DFT results

Q: What does r2SCAN meta-GGA give for tetragonal MgCaSr2 (I4/mmm)?
A: The shortest Ca–Mg distance is 3.53 Å, the shortest Sr–Mg distance is 3.56 Å and the Sr–Sr nearest-neighbor distance is 4.14 Å.

Task: estimate the r2SCAN+rVV10 result for KBSe4 (C2/c).
Answer: shortest B–Se distance 2.03 Å and shortest K–Se distance 3.30 Å

Task: estimate the r2SCAN meta-GGA result for BaBeUS4 (P21/m).
Answer: shortest Be–S distance 2.09 Å, shortest U–S distance 2.67 Å and shortest Ba–S distance 3.07 Å

Task: estimate the r2SCAN+rVV10 result for monoclinic C14H12FNO2 (Pc).
Answer: shortest H–O distance 1.01 Å, shortest C–H distance 1.08 Å, shortest C–N distance 1.29 Å, shortest C–O distance 1.34 Å, shortest C–F distance 1.35 Å and C–C nearest-neighbor distance 1.37 Å

Q: What does r2SCAN meta-GGA give for monoclinic ordered Na1.5Li0.5NpS3 (C2/m)?
A: The shortest Np–S distance is 2.70 Å, the shortest Li–S distance is 2.80 Å and the shortest Na–S distance is 2.85 Å.

Q: What does r2SCAN meta-GGA give for Pt13Cu3 (Amm2)?
A: The shortest Pt–Cu distance is 2.68 Å, the Pt–Pt nearest-neighbor distance is 2.70 Å and the Cu–Cu nearest-neighbor distance is 2.71 Å.

Q: What does r2SCAN meta-GGA give for orthorhombic IrLa2B10 (Pbam)?
A: The B–B nearest-neighbor distance is 1.70 Å, the shortest Ir–B distance is 2.24 Å and the shortest La–B distance is 2.98 Å.

Task: estimate the r2SCAN meta-GGA result for rhombohedral PtRh2Y (R-3m).
Answer: Rh–Rh nearest-neighbor distance 2.60 Å, shortest Rh–Pt distance 2.65 Å, shortest Y–Rh distance 3.00 Å and shortest Y–Pt distance 3.03 Å

Task: estimate the r2SCAN meta-GGA result for cubic PaFrO3 (Pm-3m).
Answer: shortest Pa–O distance 2.23 Å and shortest Fr–O distance 3.15 Å

Task: estimate the r2SCAN meta-GGA result for orthorhombic BiFe2Y6 (Immm).
Answer: Fe–Fe nearest-neighbor distance 2.21 Å, shortest Y–Fe distance 2.86 Å and shortest Y–Bi distance 3.17 Å

Q: What does r2SCAN meta-GGA give for BaAuAlSn2 (I4mm)?
A: The shortest Au–Al distance is 2.50 Å, the shortest Au–Sn distance is 2.87 Å and the shortest Ba–Al distance is 3.64 Å.

Q: What does r2SCAN+rVV10 give for CsMgSbTe3 (P21/m)?
A: The shortest Mg–Te distance is 2.79 Å, the shortest Sb–Te distance is 2.85 Å and the shortest Cs–Te distance is 3.84 Å.

Task: estimate the r2SCAN meta-GGA result for orthorhombic AlNi2 (Pnma).
Answer: shortest Ni–Al distance 2.40 Å

Q: What does r2SCAN+rVV10 give for tetragonal Bi4Hf (P4/mcc)?
A: The Hf–Hf nearest-neighbor distance is 2.93 Å and the shortest Hf–Bi distance is 3.07 Å.

Task: estimate the r2SCAN meta-GGA result for tetragonal CuIrHf2 (P4/mmm).
Answer: shortest Hf–Cu distance 2.81 Å and shortest Hf–Ir distance 2.81 Å

Q: What does r2SCAN meta-GGA give for monoclinic CoCaSi2 (P21/m)?
A: The shortest Co–Si distance is 2.25 Å and the shortest Ca–Si distance is 2.93 Å.

Task: estimate the r2SCAN meta-GGA result for orthorhombic Pt5Rh6Ni (Immm).
Answer: shortest Rh–Pt distance 2.65 Å, shortest Ni–Pt distance 2.68 Å, shortest Ni–Rh distance 2.69 Å and Pt–Pt nearest-neighbor distance 2.70 Å

Q: What does r2SCAN+rVV10 give for Na2SiO2(OH)2·5H2O (P21)?
A: The shortest H–O distance is 0.97 Å, the shortest Si–O distance is 1.61 Å and the shortest Na–O distance is 2.29 Å.

Task: estimate the r2SCAN meta-GGA result for tetragonal IrRhMn2Ti2Ge2 (P-4m2).
Answer: shortest Mn–Ge distance 2.57 Å, shortest Rh–Ge distance 2.57 Å, shortest Ti–Ir distance 2.58 Å and shortest Ti–Mn distance 2.58 Å

Q: What does r2SCAN meta-GGA give for K5Eu2Si4O13F (P21/m)?
A: The shortest Si–O distance is 1.60 Å, the shortest Eu–O distance is 2.24 Å, the shortest Eu–F distance is 2.49 Å, the shortest K–F distance is 2.65 Å and the shortest K–O distance is 2.75 Å.

Q: What does r2SCAN meta-GGA give for tetragonal In2Sr2Ba2N (I41/amd)?
A: The shortest Ba–N distance is 2.62 Å, the shortest Sr–N distance is 2.67 Å and the In–In nearest-neighbor distance is 3.51 Å.

Q: What does r2SCAN+rVV10 give for inverse perovskite SnSr3O?
A: The shortest Sr–O distance is 2.56 Å and the shortest Sr–Sn distance is 3.62 Å.

Task: estimate the r2SCAN meta-GGA result for orthorhombic Co6Mn5Ti (Immm).
Answer: shortest Mn–Co distance 2.47 Å and shortest Ti–Co distance 2.49 Å

Q: What does r2SCAN meta-GGA give for orthorhombic Ru4CrV3 (Pmmm)?
A: The shortest V–Ru distance is 2.53 Å and the shortest Cr–Ru distance is 2.60 Å.

Q: What does r2SCAN+rVV10 give for monoclinic Sm2PrCs3Se6 (C2/m)?
A: The shortest Sm–Se distance is 2.94 Å, the shortest Pr–Se distance is 2.99 Å and the shortest Cs–Se distance is 3.56 Å.

Q: What does r2SCAN meta-GGA give for cubic RhV15 (Pm-3m)?
A: The V–V nearest-neighbor distance is 2.56 Å and the shortest V–Rh distance is 2.60 Å.

Task: estimate the r2SCAN meta-GGA result for orthorhombic ZnScY2 (Imm2).
Answer: shortest Sc–Zn distance 2.81 Å and shortest Y–Zn distance 3.10 Å

Q: What does r2SCAN+rVV10 give for hexagonal Ru2Rb3Br9 (P63/mmc)?
A: The shortest Ru–Br distance is 2.50 Å and the shortest Rb–Br distance is 3.52 Å.

Task: estimate the r2SCAN meta-GGA result for Sc12Co6Sn (Im-3).
Answer: Co–Co nearest-neighbor distance 2.13 Å, shortest Sc–Co distance 2.46 Å and shortest Sc–Sn distance 3.21 Å

Task: estimate the r2SCAN+U result for Fe2HfSnO6 (P1).
Answer: shortest Fe–O distance 2.02 Å, shortest Sn–O distance 2.02 Å and shortest Hf–O distance 2.03 Å

Task: estimate the r2SCAN+rVV10 result for C26H20B2F8N8Pd (P-1).
Answer: shortest C–H distance 1.08 Å, N–N nearest-neighbor distance 1.30 Å, shortest C–N distance 1.34 Å, shortest B–F distance 1.39 Å and shortest Pd–N distance 2.00 Å

Task: estimate the r2SCAN meta-GGA result for monoclinic Hf2S3 (C2/m).
Answer: shortest Hf–S distance 2.50 Å